[r2SCAN] Ti5Ru4Ga in P4/mmm, (110) face, t_film = 4.3 Å: average nearest-neighbour interatomic distance = 2.494 Å, extent of the slab's atomic coordinates along the surface normal = 2.293 Å, shortest interatomic distance d_min = 2.440 Å
[r2SCAN] Pt5Al in P4/mmm, (110) face, t_film = 7.9 Å: average nearest-neighbour interatomic distance = 2.626 Å, extent of the slab's atomic coordinates along the surface normal = 6.351 Å, shortest interatomic distance d_min = 2.500 Å